Simulation summary

When CoPtNi$_{6}$Si$_{8}$ in Pm ((001) biaxial strain, ε = -1%) is calculated with PET-OMat-S (machine-learned potential), the E(ε) − E(0) is 1.745 meV atom⁻¹ and the mean in-plane stress (negative in compression) is -2.235 GPa.